| Formula | Symmetry | Case | Functional | Result |
|---|---|---|---|---|
| ScSbO4 | Cmmm, orthorhombic | - | r2SCAN | lattice constant a 6.611 angstrom; unit cell dimension b 6.887 angstrom; lattice parameter c 3.138 angstrom; density 5.362 g/cm³; average nearest-neighbor distance ⟨d_NN⟩ 1.996 angstrom; shortest Sb nearest-neighbour distance 1.948 angstrom |
| rhombohedral Al4C3 | - | (10-10)-plane biaxial strain: -2% | PBEsol | elastic strain energy 10.71 meV/atom; average in-plane stress (tensile positive) -7.643 GPa |
| Sn3S | R-3c | - | HSE06 | cell volume per atom 26 Å3/atom |
| InGaAlP3 | Pmm2, orthorhombic | - | HSE06 | theoretical lowest direct band-gap energy E_dir 2.226 eV |
| GaAl3N3P | Amm2, orthorhombic | - | PET-OMat-S+D3(BJ) (machine-learned potential) | cell volume per atom 13 Å3/atom |
| CsAg2Br3 | Immm, orthorhombic | lattice fixed to that of CsAg2Cl3 | WC | theoretical bandgap 1.3 eV |
| MoAl | Pmma, orthorhombic | lattice fixed to that of MoPt | PBEsol | near-Fermi-level density of states (DOS, window half-width ≈ 0.2 eV) 0.570 states/eV per atom; ⟨v_F⟩ 5.391 10⁵ m/s; orientationally averaged unscreened plasma frequency 5.924 eV; bulk resistivity × MFP, directional mean 8.692 10⁻¹⁶ Ω m² |
| LiPd2Cu9 | P-3m1, trigonal | - | mBEEF | near-Fermi-level density of states (DOS, window half-width ≈ 0.4 eV) 0.301 states/eV per atom; mixing enthalpy with respect to Pm-3m PdCu3 and Pm-3m LiCu3 -12.93 meV/atom |